First-principles data

## MgKBO₃ (space group #198)
r2SCAN results
density ρ: 2.57 g/cm3
energy above the convex hull of competing phases: 1 meV per atom
cohesive energy Ec: 5.51 eV atom⁻¹
experimental value: density 2.543 g/cm³ (powder, X-ray density, X-ray diffraction)

## calcium ruthenium silicide (CaRuSi₂) (space group #11), (100) facet
the study of adsorption in HSE06 (starting from r2SCAN's structures) results
ΔE_H* (HSE06): -0.37 eV
ΔE_N* (HSE06): -0.43 eV
HSE06 adsorption energy difference ΔE_H* − ΔE_N*: 0.058 eV

## lead titanium oxide (Pb₉Ti₇O₃₂) (space group #42), no spin
HSE06 results
volume per atom: 12.2 Å3/atom

## vanadium manganese silicide (V₆MnSi) (space group #200)
r2SCAN results
Wulff shape elongation: 1
flatness of the Wulff polyhedron: 1
area fraction of the dominant facet family in the Wulff shape: 45 %
weighted surface energy of the Wulff shape: 2.664 J/m²
ΔEf (5 nm particle): -0.027 eV atom⁻¹
sphericity of the Wulff shape: 0.98